First-principles data

formula  space group  system  observed  functional  remark  result
In3GaN4  Pm  +3.6% shear strain between [010] and [100]  -  r²SCAN  -  lowest Γ-point phonon frequency excluding acoustic modes (imaginary reported as negative) 86.57 cm-1
Sb16Te3  R-3m  +3% biaxial strain in the (0001) plane  -  PBE+D3(BJ)  -  calculated band gap 0.0 eV
MoRhAl  #47  -  -  PBEsol  -  N(E) within ~0.2 eV of E_F 1.066 states/eV per atom; average band velocity magnitude at E_F 3.909 10⁵ m/s
InAlO3  #160  -  -  PBEsol  -  lowest Γ-point phonon frequency excluding acoustic modes (imaginary reported as negative) 180.1 cm-1; ⟨ε_∞⟩ 4.011; long-wavelength index of refraction (isotropic average) 2.003; birefringence (n_e − n_o) -0.066
YCu2InO4  #12  in the ScCu2InO4 lattice  -  LDA  -  m_e* 0.54 m_0
In5GaSe6  -  sheet, biaxially strained in plane by +0.75%  -  r²SCAN  -  E(ε) − E(0) 0.856 meV atom⁻¹; mean in-plane 2D stress (positive = tensile) 0.574 N/m
TaNbO5  Pmc21  -  -  r²SCAN  -  m_e* 0.81 m_0
B4P2AsSb  #8  -  -  PBEsol  doubtful  m_e* 0.30 m_0
Cd4AgGaO6  #10  -  -  MACE-MPA-0 (machine-learned potential)  -  enthalpy of formation -1.1 eV per atom
Sr2TiSnO6  #123  -  -  PBEsol  -  average volume per atom 13 Å³ per atom
RuV3O8  Cmmm  -  -  PBEsol  doubtful  net spin moment 0.1 Bohr magnetons per atom
galena (PbS)  -  -  smallest direct gap 0.41 eV (rocksalt, 300 K)  PBE  -  calculated smallest direct gap 0.308 eV
ordered Mg0.5Zn0.5O  #8  +2.4% [010] uniaxial strain  -  PBEsol  -  average volume per atom 12 Å³ per atom
MgCoO2  #40  -  -  PBE  -  enthalpy of formation -1.6 eV per atom
FeIr2Sn3  #65  in the FeCo2Sn3 lattice  -  PBEsol  -  mean nearest-neighbor separation 2.574 Å; mean bond length between the Ir site and its 10 nearest neighbours 2.613 Å
InB5N5Sb  #156  -  -  LDA  -  N(E) within ~0.4 eV of E_F 0.194 states/eV per atom
Ba2LaTaO6  #148  -  -  PBE  -  average volume per atom 16 Å³ per atom
VWN2  #44  +2% (010) biaxial strain  -  PBEsol  -  average volume per atom 10 Å³ per atom
Ca3SiS  #156  -  -  r²SCAN  -  calculated band gap 1.1 eV
HfBiCl  -  sheet, biaxially strained in plane by +1%  -  PBE  doubtful  electron work function 3.8 eV
ScCu2InO4  #12  +1% (010) biaxial strain  -  PBEsol+U  doubtful  directionally averaged hole effective mass (harmonic mean) 3.304 m_0
Nb2SSe3  P-3m1  -  -  SevenNet-l3i5 (machine-learned potential)  doubtful: it includes the strain energy of another functional's geometry  enthalpy of formation -0.9 eV per atom
AlGa5N6  #156  -  -  HSE06  -  calculated band gap 3.7 eV
GaAs  #194  -  -  r²SCAN  -  density of states at the Fermi energy 0.367 states/eV per atom; average band velocity magnitude at E_F 8.395 10⁵ m/s; energy relative to zinc blende 454.9 meV atom⁻¹